First-principles data

Nb2RuAl3 [P6_3/mmc] by DFT-LDA → average volume per atom 15 Å3/atom
RhCo2Ni3Al6 [P4mm], Ir_Rh defect, substituted fraction x = 1/4 by DFT (PBEsol) → a-axis length 2.867 angstrom, c 17.29 angstrom, average distance from the impurity site to the 14 nearest atoms 2.714 angstrom, atomic volume change ΔΩ/Ω_0 0.120 %
La7BiSb2N2 [I4/mmm], F_N defect, 10% F doping by r2SCAN meta-GGA → N(E) within ~0.4 eV of E_F 0.788 states/eV per atom
AgAu3Al2 [Amm2] by GAM (remark: doubtful: it relaxed to a cell whose proportions differ from the given one's by over 8%) → ΔE_f -0.1 eV atom⁻¹
Ti6Ga2C [Fm-3m] by AM05 → net magnetic moment μ 0.2 μB/atom
Cu4Ga3AlO8 [P2/m], neutral V_Ga defect (site 1 of 3), relative to the pure elements, supercell of 32 atoms by MACE-MPA-0 (machine-learned potential) → defect formation enthalpy ΔH_f 5.9 eV
Ni3P (0 0 1) surface [Cmcm], 16.4-Å-thick slab by HSE06 hybrid DFT (remark: doubtful: it includes the strain energy of another functional's geometry) → surface energy 2.0 J/m^2
Sn2NiF6 (10-10) surface [P-3], 15.2-Å-thick slab by DFT (PBEsol) → E_vac − E_CBM 4.5 eV
CaPd2PAs (1 0 0) surface [I4mm], 4.2-Å-thick slab by r²SCAN+D3(BJ) → electron work function 3.9 eV
NbCuTe2 (0 0 1) surface [P2_1/m], 6.9-Å-thick slab by MS-B86bl → N(E) within ~0.2 eV of E_F 0.254 states/eV per atom
Ca2PbI6 [P-31m], two-dimensional structure, 2 layers thick by r²SCAN+D3(BJ) → valence band maximum below the vacuum level 6.7 eV
V2Pt3Zn (1 1 0) surface [P4/mmm], 3.8-Å-thick slab by r2SCAN meta-GGA → mean distance to the closest neighbouring atom 2.557 angstrom, separation of the film's two opposite outermost atomic planes 2.135 angstrom, min. internuclear distance 2.488 angstrom
MoCr8, (101)-oriented film, thickness ≈ 8 Å, indexed as {310} in the underlying cubic cell, V substituted for the outermost Cr by HSE06 hybrid DFT → N(E) within ~0.2 eV of E_F 0.530 states/eV per atom
Pb4SeTe2S [Cmmm] by TASK (remark: doubtful) → CBM effective mass 0.20 mₑ
BaCu2InS4 [I-42m], neutral V_Ba defect, relative to the pure elements, supercell of 32 atoms by r2SCAN meta-GGA → defect formation enthalpy ΔH_f 6.7 eV
MgNi4Sb [F-43m], Ag substituting for Mg, 1 in 4 by MS-B86bl → N(E) within ~0.4 eV of E_F 0.938 states/eV per atom
Ta3NbW8 [P3m1], neutral Nb_Ta defect (next to 8 W), simulation box of 36 atoms by r2SCAN meta-GGA → average outward displacement of the defect's nearest neighbors -0.003 angstrom, maximum host-atom displacement 0.006 angstrom
AuAg4, (001) film, about 10 Å thick ({100} on the underlying cubic axes), with Li for the outermost Ag by mBEEF → N(E) within ~0.2 eV of E_F 0.320 states/eV per atom
CoNi3 (1 0 0) surface [Imm2], 6.1-Å-thick slab by HSE06 hybrid DFT (remark: doubtful: the run may have ended in a false, metastable or unconverged electronic or spin state) → net magnetic moment μ 1.2 μB/atom
Al3B2P4As (0 1 0) surface [Cm], 3.6-Å-thick slab by DFT (PBEsol) → surface energy 0.7 J/m^2
Y7Pd2Se2 [Imm2], neutral V_Y defect (next to 2 Pd and 2 Se), relative to the pure elements, supercell of 33 atoms by DFT (PBEsol) → defect formation enthalpy ΔH_f 2.5 eV
TaNiGe [Pnma], (010) surface, 3.7 Å film by HSE06 hybrid DFT → calculated VBM–CBM gap 0.0 eV
Ni7LiCu4 [Pmm2] by DFT (PBEsol) → net magnetic moment μ 0.2 μB/atom
BaPtSnGe2 [I4mm], Pd_Pt defect, substituted fraction x = 1/5 by HSE06 hybrid DFT → N(E) within ~0.4 eV of E_F 0.306 states/eV per atom